First-principles data

Tricarbonyl(trimethylenemethane)ruthenium adsorbed on a full inhibitor layer of (dimethylamino)trimethylsilane (bound by SiMe3(NMe2) → SiC5H14N* + ½ H2; 1.9 per nm²) on pristine Ru(0001) (1.57 nm² cell) was studied in r2SCAN+rVV10 (remark: it binds more strongly between the inhibitors), where its shortest distance from the molecule's O to an inhibitor's H equals 2.40 angstrom and its precursor Ru height relative to the top of the undisturbed layer (highest heavy atom) equals 2.3 angstrom. Within rev-vdW-DF2//r2SCAN+rVV10, HfCl4 adsorbed on a full inhibitor layer of (dimethylamino)trimethylsilane (bound by SiMe3(NMe2) → SiC3H9* + C2H6N*; 0.7 per nm²) on dried amorphous SiO2, with strained, exposed Si and 1.4 free OH per nm² (1.45 nm² cell) (remark: not checked against measurements; one patch of a glass that a learned potential made; the slab has a lower form) is found to have a molecular ΔE_ads (negative for binding) of -0.78 eV.